Calculated properties

CoNi2CuN (P4/mmm)
functional: r²SCAN
mean Bader basin volume (Co): 10.2 Å³
mean Bader basin volume (Ni): 10.5 Å³
mean Bader basin volume (Cu): 12.4 Å³
mean Bader basin volume (N): 7.6 Å³

Ni6SiS2 (I4mm)
functional: r²SCAN
largest spin moment within a sphere: 0.37 μB

C20H22N2O10S2Zn (C2/m)
functional: r2SCAN + SOC
valence spin splitting: 0.00 meV
valence spin splitting coefficient α: 0.00 eV Å
conduction spin splitting: 0.00 meV
conduction spin splitting coefficient α: 0.00 eV Å

Zr4AlGe (P4/mcc)
functional: r²SCAN
mean Bader charge (Zr): 0.74 e
mean Bader charge (Al): -1.35 e
mean Bader charge (Ge): -1.61 e

Cs2RbRhF6 (Fm-3m)
functional: r²SCAN
r2SCAN gap without the coupling: 2.80 eV

Ca6Ag5Ga (Cmmm)
functional: r²SCAN
mean Bader basin volume (Ca): 15.1 Å³
mean Bader basin volume (Ag): 34.7 Å³
mean Bader basin volume (Ga): 35.6 Å³

La3Cu4Ga7 (C2/m)
functional: r²SCAN
interband ε2 (0.5 eV): 75
interband ε2 (0.75 eV): 49
interband ε2 (1 eV): 44
interband ε2 (1.25 eV): 38
interband ε2 (1.5 eV): 33
interband ε2 (2 eV): 23

CaPt3AuB (P6/mmm)
functional: r²SCAN
elastic constant (C11): 254 GPa
elastic constant (C12): 114 GPa
elastic constant (C13): 106 GPa
elastic constant (C33): 303 GPa
elastic constant (C44): 40.6 GPa

La2Ga2Sn (Cmcm)
functional: r²SCAN
plasma frequency: 2.45 eV
rms Fermi velocity: 4.28 ×10⁵ m/s
resistivity times mean free path: 36.0 ×10⁻¹⁶ Ω m²
lowest plasma frequency: 0.88 eV
highest plasma frequency: 3.15 eV
resistivity times mean free path along best axis: 21.8 ×10⁻¹⁶ Ω m²

CaAlAs (Pnma)
functional: r²SCAN
states at the Fermi level: 0.079 per eV per atom

C20H20F6O4PS12 (P-1)
functional: r2SCAN+rVV10
permittivity at 633 nm (ε1): 3.6
permittivity at 633 nm (ε2): 0.12

Pr2Fe2O3S2 (I4/mmm)
functional: r²SCAN
bulk modulus: 96 GPa

SrAgSCl (R-3m)
functional: HSE
calculated least direct gap: 2.82 eV
calculated band gap with spin-orbit coupling: 2.79 eV

Y2MgRuC (P4/mmm)
functional: r²SCAN
field gradient Vzz (Ru): -21.9 ×10²¹ V/m²
field gradient's asymmetry (Ru): 0.00
quadrupole coupling size (Ru): 244 MHz
highest NQR line (Ru): 73.1 MHz
field gradient Vzz (C): -3.52 ×10²¹ V/m²
field gradient's asymmetry (C): 0.00

YAM (Y4Al2O9) (P21/c)
functional: r2SCAN shifted to the HSE06 gap
onset of direct absorption at 1 per μm: 6.28 eV
calculated onset above band gap: 0.16 eV
onset of direct absorption at 10 per μm: 7.00 eV
direct absorption at 589 nm: 0.00 per μm
efficiency of an ideal solar cell 0.5 μm thick by direct absorption: 0.0 %

Sr2PtAu (P4/mmm)
functional: r²SCAN
mean interband ε2 from 800 to 2500 nm: 8.8